At the r2SCAN+rVV10 level, Bi2IrTe5 (P2/m) shows a density ρ of 8.30 g/cm3, a signed distance to the hull of all other phases (positive above) of 70 meV/atom, an E_coh per atom of 3.38 eV per atom and a DOS(EF) of 0.19 per eV per atom.

According to r2SCAN, ScIn2N3 (No. 36) has a density ρ of 5.78 g/cm3, a signed distance to the hull of all other phases (positive above) of 103 meV/atom and an E_coh per atom of 4.55 eV per atom.

According to r2SCAN+rVV10, Mg3AgSb3 (No. 156) has a density ρ of 5.16 g/cm3, a signed distance to the hull of all other phases (positive above) of 35 meV/atom, an E_coh per atom of 2.75 eV per atom and a DOS(EF) of 0.13 per eV per atom.

At the r2SCAN level, Pa2CrSi2 (No. 71) shows a density ρ of 9.81 g/cm3, a signed distance to the hull of all other phases (positive above) of -5 meV/atom, an E_coh per atom of 5.53 eV per atom and a DOS(EF) of 1.13 per eV per atom.

At the r2SCAN level, chalcopyrite-type CuPN2 shows a density ρ of 5.32 g/cm3, a signed distance to the hull of all other phases (positive above) of 16 meV/atom and an E_coh per atom of 4.48 eV per atom.

According to r2SCAN, Nb4CrC4 (I4/m) has a density ρ of 7.15 g/cm3, a signed distance to the hull of all other phases (positive above) of 28 meV/atom, an E_coh per atom of 7.18 eV per atom and a DOS(EF) of 0.32 per eV per atom.

According to r2SCAN+rVV10, In2GeSe5 (No. 36) has a density ρ of 5.14 g/cm3, a signed distance to the hull of all other phases (positive above) of 21 meV/atom and an E_coh per atom of 3.37 eV per atom.

According to r2SCAN+U, cotunnite-type manganese difluoride (No. 62) has a density ρ of 4.78 g/cm3 and a signed distance to the hull of all other phases (positive above) of 57 meV/atom. In the lab, MnF2 (tetragonal, P42/mnm) shows a density of 3980 kg/m³ (298 K).

At the r2SCAN level, Ni2Pd6Te (No. 12) shows a density ρ of 10.94 g/cm3, an E_coh per atom of 4.10 eV per atom and a DOS(EF) of 0.595 per eV per atom.

According to r2SCAN, Nb2Rh2B3 (No. 194) has a density ρ of 8.75 g/cm3, a signed distance to the hull of all other phases (positive above) of 85 meV/atom, an E_coh per atom of 6.65 eV per atom and a DOS(EF) of 0.72 per eV per atom.

According to r2SCAN+U, Ag3NiNbO5 (P-1) has a density ρ of 6.89 g/cm3 and a signed distance to the hull of all other phases (positive above) of 33 meV/atom.

According to r2SCAN, Rh5B2 (No. 187) (NSP calculation) has a density ρ of 10.75 g/cm3, an E_coh per atom of 5.74 eV per atom and a DOS(EF) of 1.039 per eV per atom.